Compound, Space group, System, Functional, Remark, Result
monoclinic ZrO2, P2_1/c, "La_Zr-La_Zr complex, charge -1, spin 1/2, about C1 symmetry, nucleus: Zr with 7 O at 2.07 to 2.20 Å, 2.18 Å from the atom with the most spin", r²SCAN on HSE06 geometries, this charge is never the stable one; the isotropic part is numerically unsure by about 3 MHz; the isotropic part lacks core polarization; in a test radical the isotropic part was over 25% off the all-electron value, ⁹¹Zr Fermi contact term A_iso 10.9 MHz
non-crystalline In-Ga oxide of metal composition In:Ga = 2:1, -, "O atom (bonded to 4 In; 3.97 Å from the defect) at an O vacancy holding one H (charge +1; as H on metal; the missing O was bonded to 2 In and 1 Ga; nearest metals Ga at 1.9 Å, In at 2.1 Å, In at 2.7 Å, In at 3.3 Å and In at 3.5 Å)", HSE06 on r²SCAN geometries, such values missed their lab check; a learned potential made the glass, oxygen-17 quadrupolar coupling C_Q 3.32 MHz
tetragonal Nb4N3, I4/mmm, "vacancy-mediated Ga diffusion, substitutional on the Nb site, paired with V_Nb", RPBE on r²SCAN geometries, not checked against measurements; activation energies built on it missed their lab check, "activation energy for migration within the (001) plane 3.37 eV; upper-bound activation energy for migration in three dimensions 3.69 eV; highest transition-state energy among the impurity hops, referenced to the ground-state impurity–vacancy complex 1.44 eV"
a-In–Ga–Zn–O with cation ratio In:Ga:Zn = 1:3:2, -, "Ga atom (bonded to 4 O; 3.10 Å from the defect) at interstitial H (charge -1; as a hydroxyl; nearest metals Ga at 2.3 Å, Zn at 2.4 Å, Zn at 2.7 Å, In at 2.8 Å and Ga at 2.8 Å)", r2SCAN, "such values missed their lab check; a learned potential made the glass; metals trap two of the electrons, and in HSE06 such forms are almost never as stable as charge +1; includes a lasting rearrangement of the glass", ⁷¹Ga quadrupole coupling C_Q (eQV_zz/h) 11.5 MHz; asymmetry ηQ of the quadrupole coupling tensor 0.84
ZnO (P63mc) with P on 2.78% of the Zn sites (1.2×10²¹ cm⁻³), -, "periodic array of neutral dopants, at the undoped r2SCAN lattice, site symmetry m, no spin-orbit coupling", TASK on r²SCAN geometries, "not checked against measurements; another form is close in energy, and other methods may prefer it", "calculated mean height above the valence band edge of the impurity band in the forbidden gap 0.53 eV; calculated in-gap impurity band minimum (energy above the VBM) 0.36 eV; calculated top of the impurity band in the band gap, measured from the valence band maximum 0.61 eV; in-gap impurity band (IB) occupancy 100 %; in-gap IB weight on P 20 %; contribution from the neighbours of P to the impurity band in the band gap 57 %"
non-crystalline In-Zn oxide of metal composition In:Zn = 1:1, -, "O atom (bonded to 3 In and 1 Zn; 3.19 Å from the defect) at interstitial H (charge +1; as a hydroxyl; nearest metals In at 2.4 Å, Zn at 2.4 Å, In at 2.7 Å, Zn at 2.7 Å and In at 2.7 Å)", HSE06 on r²SCAN geometries, such values missed their lab check; a learned potential made the glass, oxygen-17 quadrupolar coupling C_Q -3.10 MHz
4H-SiC, P6_3mc, "Al_Si-Al_Si complex, hh configuration (hexagonal Si site + hexagonal Si site), total magnetic moment 1 μB for q = -1 and 0 μB for q = -2", HISS, "the pair isn't bound at some charges; from an extrapolated curve; such barriers missed their lab check, and real ones can be far lower", classical hole capture barrier at charge -2 from the configuration coordinate diagram 0.35 eV
wurtzite BeO, P6_3mc, "Mg–vacancy pair moving on the Be sublattice, path: the lowest for long-range travel within one plane, charge -2", HSE06, a rival form or path lies close; not checked against measurements, "activation volume for migration (positive when the barrier increases with pressure) 0.1 Å3; biaxial strain sensitivity of the activation energy for migration, (001) plane, tension positive 33 meV/%; smallest signed change in migration barrier per unit tensile strain over all orientations, uniaxial stress along [100] -19 meV/%; maximum strain derivative of the migration barrier over orientations, uniaxial stress along [100] (tensile strain positive) 75 meV/%"
"Br/Si(100)-(2×1) (two Br per dimer, one on each atom)", -, "one impact of a neutral 5 eV H atom, incidence normal to the surface, impact site 0.1 Å from the uppermost Si atom, passing 0.77 Å from Br sitting 2.1 Å above the top and 0.10 Å from Si sitting at the top, target at 0 K", RPBE on r²SCAN geometries, "not checked against measurements; a longer run might end differently; one trajectory, not a mean", "ΔE_lasting = E(relaxed slab with H) + E(whatever left it, at rest) − E(untouched slab) − E(free H) -0.46 eV"
non-crystalline In-Zn oxide of metal composition In:Zn = 2:1, -, "Zn atom (neighbours O at 1.91, 1.97, 2.04 and 2.06 Å; nearest metal Zn at 2.89 Å; 3.25 Å from the defect) at interstitial H (charge +1; as a hydroxyl; nearest metals Zn at 2.4 Å, In at 2.6 Å, In at 2.8 Å, In at 2.9 Å and In at 3.0 Å)", r2SCAN, such values missed their lab check; a learned potential made the glass; the structure isn't a minimum in HSE06, electric quadrupole interaction constant C_Q(⁶⁷Zn) 28.2 MHz; asymmetry ηQ of the quadrupole coupling tensor 0.78
a-In–Ga–Zn–O with cation ratio In:Ga:Zn = 2:1:1, -, "Ga atom (bonded to 4 O at 1.81 to 1.95 Å) (the lower in coupling of 2 such), quenched sample no. 8, free of defects", LAK on r²SCAN geometries, such values missed their lab check; a learned potential made the glass, ⁷¹Ga quadrupole coupling C_Q (eQV_zz/h) 15.4 MHz
"SnSSe/HfSe2 heterobilayer (top/bottom) in AbC/CaB stacking, upper layer S-Sn-Se bottom to top", -, "stacking sequence read from the bottom up, capital letters denote anions, lattice-matched by strain", HSE06-D3(BJ) on r²SCAN+rVV10 geometries, "not checked against measurements; sensitive to the layer spacing, which this method didn't relax", interlayer sliding energy measured from the AbC AbC registry 136.02 meV per unit cell
zinc-blende GaAs, F-43m, "Mn_Ga, charge -1, spin 5/2, about Td symmetry, nucleus: As with 4 Ga at 2.44 to 2.45 Å, 6.2 Å from the atom with the most spin, mean of 12 alike", r²SCAN on HSE06 geometries, the isotropic part lacks core polarization; in a test radical the isotropic part was over 25% off the all-electron value, isotropic part of the ⁷⁵As hyperfine interaction 4.86 MHz; ⁷⁵As anisotropic hyperfine constant b (A∥ = a + 2b) 0.54 MHz
monoclinic HfO2, P2_1/c, "W_Hf-Si_Hf complex, μ_tot(q = -1) = 1 μB, μ_tot(q = -2) = 2 μB, q = -2 in a metastable atomic configuration", r2SCAN, may be a broken-symmetry spin state, "total mass-weighted distortion ΔQ (-1/-2) 1.78 amu^½ Å; max. atomic displacement, -1/-2 0.12 angstrom"
non-crystalline In-Ga oxide of metal composition In:Ga = 1:2, -, "Ga atom (bonded to 4 O at 1.85 to 1.86 Å), quenched sample no. 8, free of defects", LAK on r²SCAN geometries, such values missed their lab check; a learned potential made the glass, ⁷¹Ga quadrupole coupling C_Q (eQV_zz/h) -7.1 MHz
amorphous form of In2O3, -, "H atom (of a hydroxyl; nearest O at 0.992 and 1.74 Å; its O has In at 2.15 Å (which has 6 O), In at 2.25 Å (6 O), In at 2.27 Å (6 O)) at interstitial H (charge +1; as a hydroxyl; nearest metals In at 2.6 Å, In at 2.6 Å, In at 2.6 Å, In at 2.7 Å and In at 2.8 Å)", LAK on r²SCAN geometries, "such values missed their lab check, which had only other elements; a learned potential made the glass", ²H quadrupole coupling C_Q (eQV_zz/h) 0.209 MHz; asymmetry ηQ of the quadrupole coupling tensor 0.04